Computed values

According to r2SCAN, CdAl2SeS3 [P21] has a density of 3.44 g cm⁻³, an energy above the convex hull of competing phases of 3 meV atom⁻¹ and a cohesive energy of the solid of 3.92 eV atom⁻¹.

Measurements on Bi2CuO4 (P4/ncc) find an ordered moment of 0.63 μB (for Cu, very low temperature). According to r²SCAN+rVV10, Bi2CuO4 [#97] has a largest local moment of 0.33 μB, a net magnetization of 0.00 T and a magnitude of the spin polarisation P at the Fermi energy of 0.0 %.